Task: estimate the DFT-PBEsol result for Al3 Co3 Ga1 (R-3m).
Answer: volume per atom 12.8 Å³ per atom

Task: estimate the mBEEF result for the (100) surface of K2SnBr4 (C2/m) (12.4 Å film).
Answer: E_vac − E_CBM 3.52 eV

Task: estimate the MACE-MPA-0 (machine-learned potential) result for the (11-20) surface of Rh3Cu (R-3m) (8.0 Å film).
Answer: γ_surf 2.22 J/m^2

Q: What does DFT-HSE06 give for an yttrium substitutional on hafnium (site 2 of 3) in a sheet of Hf3 S4 Se4 Ti1 (1 in 9) (remark: doubtful)?
A: The workfunction is 6.56 eV.

Q: What does mBEEF give for antimony on a lattice site in fcc copper (1 in 27) (remark: doubtful)?
A: The density of states within about 0.4 eV of the Fermi energy is 0.313 states/eV per atom.

Task: estimate the DFT-r2SCAN result for the (110) surface of B2 ScAg (Pm-3m) (14.4 Å film).
Answer: average distance from each atom to its closest neighbor 2.889 Å, separation of the film's two opposite outermost atomic planes 12.10 Å and minimum interatomic distance 2.841 Å

Task: estimate the HSE03 result for Mo1 Pd4(10-11) surface (R-3m) (9.5 Å film).
Answer: workfunction 4.66 eV

Q: What does DFT-HSE06 give for Cu4 S4 Zr1(001) surface (I-42m) (16.0 Å film)?
A: The calculated band-gap energy is 2.37 eV.

Task: estimate the PET-OMat-S (machine-learned potential) result for Fe2 Ir3 Ni2 (Cmcm).
Answer: transverse acoustic velocity vT in polycrystalline form 2.804 km s⁻¹ and elastic Debye temperature θD 397.1 K

Q: What does DFT-HSE06 give for a tantalum substitutional on scandium in Au2 Sc1 Zn1 (Fm-3m) (1 in 8)?
A: The density of states within about 0.4 eV of the Fermi energy is 0.380 states/eV per atom.

Q: What does PET-OMat-S (machine-learned potential) give for neutral chromium on the titanium site in Cr1 Ti1 V2 (P4/mmm) (32-atom cell, from the pure elements)?
A: The defect formation energy is 0.18 eV.

Q: What does DFT-r2SCAN give for PbCd3Se3S (Cm)?
A: The bulk modulus B0 is 34 GPa.

Task: estimate the PBEsol+DMFT result for Fe1 Pd3 (P63/mmc).
Answer: largest persistent d-electron local moment in the paramagnet 2.989 μB and highest instantaneous on-site magnetic moment of the d electrons 3.098 μB

Task: estimate the WC result for Cd2 Mg1 S4 Zn1(11-20) surface (R3m) (4.0 Å film).
Answer: E_vac − E_CBM 3.60 eV

Task: estimate the SevenNet-l3i5 (machine-learned potential) result for a cadmium substitutional on lithium in Al1 La1 Li2 O4 (I-42m) (1 in 8).
Answer: ΔE_sub 4.08 eV

Task: estimate the DFT-PBEsol result for a (001)-oriented film of Bi2 Pd4 Sr1 (about 11 Å thick (on the ordered crystal's own axes), with Sn for the outermost Bi).
Answer: workfunction 4.04 eV

Q: What does DFT-PBEsol give for Se substituting for Cl in BaVO3Cl (Pnma) (1 in 8)?
A: The ΔE_sub is 3.44 eV.

Q: What does DFT-r2SCAN give for Al1 Ca2 Zn3(10-10) surface (P63/mmc) (14.5 Å film)?
A: The average distance from each atom to its closest neighbor is 2.830 Å, the separation of the film's two opposite outermost atomic planes is 13.27 Å and the minimum interatomic distance is 2.639 Å.

Task: estimate the EAM (force field) result for Au5Cu2Ni2 (Imm2).
Answer: G_VRH 34.41 GPa, Hill Young's modulus EH 95.52 GPa, maximum zone-centre phonon frequency ω_max of the modelled cell 175.6 cm-1, ΔE_mix vs. I4/mmm Au5Cu4 and I4/mmm Au5Ni4 1.364 meV atom⁻¹, Poisson's ratio (Voigt–Reuss–Hill average) 0.388 and polycrystalline longitudinal sound velocity 3.485 km s⁻¹

Task: estimate the BLYP result for a zinc substitutional on copper (site 2 of 3) in copper(III) oxide (Cmmm) (1 in 12).
Answer: density of states within about 0.4 eV of the Fermi energy 0.669 states/eV per atom, spin polarization near the Fermi level -0.67 %, total spin moment per cell 0.444 μB and largest local spin magnetic moment μ_spin 0.028 μB

Q: What does PET-OMat-S (machine-learned potential) give for RbAlPH (P63mc)?
A: The formation enthalpy is -0.48 eV per atom.

Task: estimate the DFT-HSE06 result for sodium hydrosulfide(11-20) surface (R3m) (15.5 Å film).
Answer: separation of the film's two opposite outermost atomic planes 14.59 Å and minimum interatomic distance 1.345 Å

Q: What does r2SCAN+SOC give for a neutral vacant indium site in Au2 In2 Pd3 (R-3m) (28-atom cell)?
A: The density of states within about 0.4 eV of the Fermi energy is 0.377 states/eV per atom.

Q: What does r2SCAN-L give for a barium substitutional on lanthanum in B2 La1 O6 Sc1 (R-3) (1 in 4)?
A: The total spin moment per cell is 1 μB and the largest local spin magnetic moment μ_spin is 0.075 μB.